Simulation summary

crystal	space group	case	functional	remark	direct multiphonon capture cross-section at 300 K (hole capture at charge +1) [cm²]	direct multiphonon capture cross-section at 150 K (hole capture at charge +1) [cm²]	direct multiphonon capture cross-section at 450 K (hole capture at charge +1) [cm²]	direct multiphonon capture coefficient at 300 K (hole capture at charge +1) [cm³/s]	activation energy of the capture cross-section near 300 K (hole capture at charge +1) [eV]
monoclinic HfO2	P21/c	Ti_Hf-Li_i pair, total magnetic moment 1 μB for q = +2 and 0 μB for q = +1	HSE06 + one-dimensional multiphonon theory	the same atoms are lower as another defect; the host also self-traps holes; such values missed their lab check badly, and real capture can be far faster	1.9e-21	9.5e-24	2.2e-20	1.2e-14	0.17